Within MACE-MPA-0 (machine-learned potential), a neutral Ti vacancy (4-fold site) in TiVCSi (space group Pmm2) (32-atom cell, from the pure elements) is found to have an energy of formation of 3.38 eV.